Calculated properties

half-Heusler HfPdSn (F-43m), 119Sn Mössbauer spectrum / r2SCAN meta-GGA / δ(Sn) relative to CaSnO3 or SnO2: 1.49 mm/s / Sn Mössbauer ΔEQ: 0.00 mm/s
CaMgPtSn (Amm2, no. 38), tin-119 Mössbauer spectra / r2SCAN meta-GGA / δ(Sn) relative to CaSnO3 or SnO2: 1.77 mm/s / Sn Mössbauer ΔEQ: 0.60 mm/s / Vzz(Sn): -7.16 ×10²¹ V/m² / Sn quadrupolar asymmetry parameter ηQ: 0.19
Bi3InSn2Se8 (C2/m), 119Sn Mössbauer spectrum / r²SCAN+rVV10 / δ(Sn) relative to CaSnO3 or SnO2: 3.49 mm/s / Sn Mössbauer ΔEQ: 1.16 mm/s / Vzz(Sn): -14.0 ×10²¹ V/m² / Sn quadrupolar asymmetry parameter ηQ: 0.01
LaAgAuSn (F-43m, no. 216), tin-119 Mössbauer spectra / r2SCAN meta-GGA / δ(Sn) relative to CaSnO3 or SnO2: 2.06 mm/s / Sn Mössbauer ΔEQ: 0.00 mm/s
C4H16Cl6N2Sn (Pnnm, no. 58), tin-119 Mössbauer spectra / r²SCAN+rVV10 / δ(Sn) relative to CaSnO3 or SnO2: 0.65 mm/s / Sn Mössbauer ΔEQ: -0.04 mm/s / Vzz(Sn): 0.45 ×10²¹ V/m² / Sn quadrupolar asymmetry parameter ηQ: 0.36
Ag2Ga3Sn (Cmcm, no. 63), tin-119 Mössbauer spectra / r2SCAN meta-GGA / δ(Sn) relative to CaSnO3 or SnO2: 2.55 mm/s / Sn Mössbauer ΔEQ: 0.75 mm/s / Vzz(Sn): -9.04 ×10²¹ V/m² / Sn quadrupolar asymmetry parameter ηQ: 0.09
EuSnP (P4/nmm), 119Sn Mössbauer spectrum / r²SCAN+rVV10 / δ(Sn) relative to CaSnO3 or SnO2: 2.23 mm/s / Sn Mössbauer ΔEQ: 0.96 mm/s / Vzz(Sn): -11.6 ×10²¹ V/m² / Sn quadrupolar asymmetry parameter ηQ: 0.00
Y3IrPd2Sn3 (P-62m), 119Sn Mössbauer spectrum / r2SCAN meta-GGA / δ(Sn) relative to CaSnO3 or SnO2: 1.61 mm/s / Sn Mössbauer ΔEQ: -0.56 mm/s / Vzz(Sn): 6.72 ×10²¹ V/m² / Sn quadrupolar asymmetry parameter ηQ: 0.05